Computed values

r²SCAN+rVV10 run on adatom-reconstructed clean Si(111)-2×2, reaction SnH4(g) → SnH3* + H* (dissociative adsorption; SnH3 goes to the Si adatom and H to the Si rest atom) at an adatom and the nearest rest atom (bare Si and bare Si), 1.54 nm² surface cell (remark: other bonds change too; the product isn't quite the equation's) finished: change in zero-point energy from the separated reactants to the product = 0.05 eV